Simulation summary

| Compound | Space group | System | measured | Functional | Remark | Theoretical bandgap energy [eV] |
|---|---|---|---|---|---|---|
| orthorhombic B2 Ti3 | No. 63 | - | - | r²SCAN | - | 0.00 |
| trigonal Ga3 Mo1 O6 | No. 164 | - | - | HSE | - | 1.62 |
| rhombohedral Ge3 In1 N3 | No. 148 | - | - | r²SCAN | - | 0.00 |
| monoclinic ordered Sr<sub>0.5</sub>Ca<sub>0.5</sub>FeAs<sub>1.5</sub>P<sub>0.5</sub> | No. 6 | - | - | r²SCAN | - | 0.00 |
| monoclinic Ge1 O5 Ti2 | No. 14 | - | - | r²SCAN+U | - | 1.61 |
| NaV2O4 | Pnma | - | - | r²SCAN+U | - | 0.43 |
| pyrochlore-type scandium disilicate | - | - | - | HSE | - | 5.67 |
| monoclinic Mo1 Nb2 O7 | No. 15 | - | - | HSE06+D3 | - | 0.78 |
| triclinic Mn1 Sb2 Se5 | No. 1 | - | - | r²SCAN+rVV10 | without spin-orbit coupling | 0.12 |
| rhombohedral Ga1 N2 Ti1 | No. 166 | - | - | r²SCAN | - | 0.00 |
| U3Si | P42/mmc | no spin | U3Si (phase not stated): band gap 0 eV (metallic, no gap) | r²SCAN | - | 0.00 |
| monoclinic As2 Ca1 Se4 | No. 14 | - | - | r²SCAN | - | 1.60 |
| MnO(OH) | Cc | - | - | r²SCAN+U | - | 1.74 |
| triclinic Ba2 Cr1 N3 | No. 2 | - | - | r²SCAN | - | 0.76 |
| tetragonal B2 Fe5 S1 | No. 140 | - | - | r²SCAN | - | 0.00 |
| orthorhombic lithium selenide | No. 62 | - | - | r²SCAN | - | 3.92 |